According to r²SCAN, Mn2RhAu6 in C2/m has a DOS(E_F) (with SOC) of 0.30 per eV per atom.
According to r²SCAN, ordered Mg0.8Zn0.2Cu in P4/mmm has a density of states at the Fermi energy of 0.27 per eV per atom.
According to r2SCAN+rVV10, Sr2LaAgTe4 in P2/m has a Te 5s-band center vs. VBM (occupied states) of -10.35 eV, an occupation n_5p per Te atom of 5.0 and a Te 5p-band center vs. VBM (occupied states) of -1.95 eV.
At the r2SCAN+U level, Co2FeF6 in P42/mnm shows an energy above the ground-state hull of 2 meV/atom and a mass per unit volume of 4.48 g/cm^3.
At the r²SCAN level, ZrRuRhPt in Pmmm shows a reflectivity at 450 nm of 56 %, a reflectivity at 550 nm of 50 %, a reflectivity at 633 nm of 55 % and a reflectivity at 650 nm of 58 %.
According to r²SCAN, the 121Sb Mössbauer spectrum of NiSbAs in Pmn21 has a Sb isomer shift relative to InSb of -1.01 mm/s, a Sb Mössbauer quadrupole coupling constant e²qQ of -4.38 mm/s, a main component V_zz of the EFG tensor at Sb of 10.0 ×10²¹ V/m² and a Sb quadrupolar asymmetry parameter η_Q of 0.48.
At the HSE06 level, Rb5GeP3 in Pnma shows a computed minimum direct band gap of 1.63 eV and a computed E_gap with SO coupling of 1.46 eV.
At the r2SCAN+U level, LiNiPt2O6 in C2/m shows an energy separation to the next valence band of the same spin of 0.00 eV.